## 2H-molybdenum(IV) sulfide, P_S-V_S associate, 2H polytype, at the measured lattice, charge -1, atom: S with 3 Mo at 2.36 to 2.37 Å, 3.2 Å from the defect
DFT-r2SCAN results
ground-state q_Bader(S): -0.67 e
Bader charge difference Δq of S (defective minus pristine crystal): -0.05 e